DFT results

When one Zr atom on suspended single-layer 1T-HfS2 with a closest-spaced pair of V_S, one per face (at the transition state for passing through) is calculated with r2SCAN+rVV10 (remark: the spin state depends on the k-mesh), the Hirshfeld magnetic moment of Zr is 0.46 μ_B and the total magnetization is 2 μ_B. When single-atom Zr on a suspended graphene monolayer with a 21.8° misorientation tilt grain boundary built from pentagons and heptagons (where it lands) is calculated with r2SCAN+rVV10 (remark: the spin state depends on the k-mesh), the Hirshfeld magnetic moment of Zr is 1.23 μ_B and the total magnetization is 2 μ_B.